compound  space group  system  method  result  observed
PdMg$_2$N$_2$  Cmc2$_1$, No. 36  -  HSEsol  theoretical smallest valence-to-conduction band separation at the same k-point 2.86 eV; density 5.55 g/cc; formation energy ΔE$_{cp}$ relative to the most competing phases 241 meV atom⁻¹  -
PbSr$_2$  Pnma, No. 62  -  DFT-HSE06  theoretical E$_g$ 0.3 eV  -
CaPr2S4  I-42d  -  DFT-HSE06  V/N 23 Å3/atom  -
LiBH$_4$  P4$_2$/nmc, No. 137  -  a fit to the RPA's screening (on r2SCAN's bands)  inverse screening length μ 1.24 Å⁻¹  -
VTiNaO$_5$  Pmn2$_1$, No. 31  -  r2SCAN+rVV10  density 3.49 g/cc; formation energy ΔE$_{cp}$ relative to the most competing phases 61 meV atom⁻¹; crystal binding energy relative to isolated atoms 5.93 eV/atom  -
Ba(OH)Cl·2H2O  P4/nmm  -  DFT-PBEsol  formation enthalpy -1.6 eV/atom  BaCl2Ba(OH)2(H2O)4 (phase not stated): formation enthalpy = -3037.6 kJ/mol (298 K)
V$_2$SnTi$_3$S$_4$  P$\bar{6}$m2, No. 187  -  DFT-PBE  magnetic moment per atom 0.0 Bohr magnetons per atom  -
Sn$_5$Pd$_{10}$Zr$_3$Tm$_2$  R$\bar{3}$m, No. 166  -  DFT-PBE  shear modulus G 18.9 GPa; elastic modulus 54 GPa  -
BiBaO$_2$Br  P4/mmm, No. 123  -  r2SCAN+rVV10  density 6.90 g/cc; formation energy ΔE$_{cp}$ relative to the most competing phases 134 meV atom⁻¹; crystal binding energy relative to isolated atoms 4.45 eV/atom  -
V$_2$Al$_3$NaO$_9$  P$\bar{3}$, No. 147  -  DFT-r2SCAN  density 4.01 g/cc; formation energy ΔE$_{cp}$ relative to the most competing phases 58 meV atom⁻¹; crystal binding energy relative to isolated atoms 6.01 eV/atom  -
Cs$_2$PoBr$_6$  Fm$\bar{3}$m, No. 225  -  r2SCAN+rVV10  density 4.83 g/cc; formation energy ΔE$_{cp}$ relative to the most competing phases -129 meV atom⁻¹; crystal binding energy relative to isolated atoms 2.76 eV/atom  density = 4.75 g/cm³ (face-centered cubic)
ZnMnGe  P$\bar{6}$2m, No. 189  -  DFT-r2SCAN  theoretical E$_g$ 0.0 eV  -
MoCs$_2$ICl$_5$  C2/m, No. 12  -  r2SCAN+U+rVV10  formation enthalpy -1.6 eV/atom  -
PbYF5  P21/m  -  r2SCAN+rVV10  magnetic moment per atom 0.0 Bohr magnetons per atom  -
Na3InF6  Fm-3m  -  DFT-HSE06  theoretical smallest valence-to-conduction band separation at the same k-point 6.95 eV; density 3.25 g/cc; formation energy ΔE$_{cp}$ relative to the most competing phases 125 meV atom⁻¹  -
HgTiO3  R-3c  -  r2SCANh  formation enthalpy -2.1 eV/atom  -
Mn$_5$O$_8$  C2/m, No. 12  -  r2SCAN+U  density 4.89 g/cc; formation energy ΔE$_{cp}$ relative to the most competing phases -6 meV atom⁻¹  density = 4.85 g/cm³ (monoclinic, 293 K)
CuBe4Al  F-43m  -  DFT-r2SCAN  V/N 9 Å3/atom  -
Ti5CuIn3  P63/mcm  -  DFT-PBE  formation enthalpy -0.1 eV/atom  -
Bi$_4$Se$_3$S$_3$  Pmn2$_1$, No. 31  -  DFT-HSE06  theoretical smallest valence-to-conduction band separation at the same k-point 1.71 eV  -
RuYSrBaO$_6$  F$\bar{4}$3m, No. 216  -  DFT-r2SCAN  V/N 14 Å3/atom  -
AlInBeTe$_4$  I$\bar{4}$, No. 82  -  r2SCAN+rVV10  formation enthalpy -0.5 eV/atom  -
CsMnF6  Pa-3  -  r2SCAN+U  density 3.61 g/cc; formation energy ΔE$_{cp}$ relative to the most competing phases 55 meV atom⁻¹  -
SnSr  Cmcm, No. 63  -  DFT-PBE  density 4.85 g/cc; formation energy ΔE$_{cp}$ relative to the most competing phases -72 meV atom⁻¹; crystal binding energy relative to isolated atoms 3.07 eV/atom; density of states at the Fermi energy 0.47 per eV per atom  density = 5.02 g/cm³ (CrB type, X-ray diffraction)
Lu$_2$CaO$_2$F$_4$  P$\bar{3}$m1, No. 164  -  r2SCAN+U ΔSCF, scaled to measurement  estimated lowest Eu²⁺ 4f→5d absorption energy 2.98 eV  -
lacunar spinel Mo$_4$GaS$_8$  F$\bar{4}$3m, No. 216  -  DFT-r2SCAN  density 5.03 g/cc; formation energy ΔE$_{cp}$ relative to the most competing phases -12 meV atom⁻¹; crystal binding energy relative to isolated atoms 4.70 eV/atom  -
Ag$_3$Mg$_2$  P2/m, No. 10  -  DFT-r2SCAN  magnetic moment per atom 0.0 Bohr magnetons per atom  -
Na4Li(CN)(CN2)2  I4mm  -  DFT-r2SCAN  density 2.11 g/cc; formation energy ΔE$_{cp}$ relative to the most competing phases 39 meV atom⁻¹; crystal binding energy relative to isolated atoms 4.61 eV/atom  -
Ga$_2$Ni$_2$Ba  Cmcm, No. 63  -  r2SCAN+rVV10  formation enthalpy -0.3 eV/atom  -
CaSiF6  R-3  anion: F  DFT-r2SCAN  energy change on hydrolysis to give HF 0.39 eV per H₂O  -
SiAsTe3  P2/m  -  r2SCAN+rVV10  magnetic moment per atom 0.0 Bohr magnetons per atom  -
ZrSc$_2$C$_2$Cl$_2$  R$\bar{3}$m, No. 166  -  r2SCAN+rVV10  V/N 16 Å3/atom  -